ωB97X-D3(BJ) run on the gas-phase insertion PtCl2(CO)2 + GeH2 → Pt(GeH2Cl)Cl(CO)2 finished: Pt Hirshfeld charge (product) = 0.20 e, Ge Hirshfeld charge (product) = 0.19 e
ωB97X-D3(BJ) run on the gas-phase oxidative addition Pt(CH3)2(CO) + CH3OH → PtH(CH3O)(CH3)2(CO) (remark: a species has a lower, rearranged form; the path may end in a higher isomer of the product) finished: Pt Hirshfeld charge (product) = 0.43 e